compound; space group; case; theory; average outward movement of the atoms coordinating the defect site [angstrom]; maximum atomic displacement in the host lattice [angstrom]
CaMg5Sc4; P4/mmm; neutral Ca-on-Mg antisite (site 3 of 3), 40-atom cell; r²SCAN; 0.084; 0.164
Zr2Ti6Si7Ge; Cm; neutral Ti vacancy (site 4 of 5), 32-atom cell; r²SCAN; -0.050; 0.077
Sr2Cu4Ga3Sn; P-4m2; neutral Cu vacancy (site 1 of 3), 30-atom cell; r²SCAN; -0.096; 0.171
TaNb3O10; P1; neutral Ta-on-Nb antisite (site 3 of 3), 28-atom cell; HSE; -0.001; 0.022
Al₃CaGe; P1; neutral Al vacancy (site 2 of 3), 25-atom simulation cell; GGA-PBEsol; -0.406; 0.654
CuSc₅S₈; F-43m; neutral S vacancy (next to 4 Sc), 28-atom simulation cell; r²SCAN; -0.080; 0.289
Zn₂AgSc; Fm-3m; neutral antisite Sc on the Ag sublattice, 32-atom simulation cell; r²SCAN; 0.041; 0.041
AlZr₂Sc; P4/mmm; neutral Zr vacancy, 32-atom simulation cell; r²SCAN; -0.025; 0.135
HfY₂CaP₄; P2/m; neutral Y vacancy (site 2 of 2), 32-atom simulation cell; r²SCAN; -0.037; 0.093
RbCsH₂; Cmmm; neutral Rb vacancy, biaxial ε∥ = +1.2% on (110), 32 atoms/cell; GGA-PBEsol; 0.156; 0.365
GaAl6P4As3; R3m; neutral As vacancy (site 2 of 3), 42-atom cell; r²SCAN; -0.261; 0.327
Ba₄SeTe₃; Pmmm; neutral Ba vacancy (site 3 of 3), 32-atom simulation cell; r²SCAN; 0.097; 0.259
Mg5ZnGa4; P4/mmm; neutral Ga vacancy (site 2 of 2), 40-atom cell; r²SCAN; -0.103; 0.173
ZnSr₃N; Pm-3m; neutral N vacancy, 35-atom simulation cell; r²SCAN; 0.198; 0.200
ZnAuY₂; P4/mmm; neutral Au vacancy, 32-atom simulation cell; r²SCAN; -0.012; 0.051
YSc3Al2N6; P-3m1; neutral N vacancy (next to 3 Al and 3 Y), 48-atom cell; r²SCAN; 0.066; 0.099